ScTi₃N₄ (#12) was studied in r²SCAN, where its magnetic moment equals 0.00 μB/atom.
Ba2PtCu (Amm2) was studied in r²SCAN, where its magnetic moment equals 0.00 μB/atom.
Ta₃S₂ (#39) was studied in r²SCAN, where its magnetic moment equals 0.00 μB/atom.
Within r²SCAN, antiperovskite Sc₃AlC (#221) is found to have a magnetic moment of 0.00 μB/atom.